{"formula": "Ga2Al4N5As", "sg": "No. 8", "xc": "r2SCAN", "mean distance from the N site to its 4 nearest neighbours [Å]": 1.949}
{"formula": "Ga5N3As2", "sg": "C2", "xc": "r2SCAN", "mean distance from the N site to its 4 nearest neighbours [Å]": 2.012}
{"formula": "In5P2N2Sb", "sg": "C2", "xc": "r2SCAN", "mean distance from the N site to its 4 nearest neighbours [Å]": 2.214}
{"formula": "Ga5AlN4As2", "sg": "No. 8", "xc": "r2SCAN", "mean distance from the N site to its 4 nearest neighbours [Å]": 2.008}
{"formula": "In3GaAl2PN5", "sg": "No. 8", "xc": "r2SCAN", "mean distance from the N site to its 4 nearest neighbours [Å]": 2.065}
{"formula": "SrTiN2O8", "sg": "C2/c", "xc": "r2SCAN", "mean distance from the N site to its 4 nearest neighbours [Å]": 1.374}
{"formula": "Al5Ga3N4As4", "sg": "No. 8", "xc": "r2SCAN", "mean distance from the N site to its 4 nearest neighbours [Å]": 1.980}
{"formula": "In3Ga4NAs6", "sg": "No. 8", "xc": "r2SCAN", "mean distance from the N site to its 4 nearest neighbours [Å]": 2.200}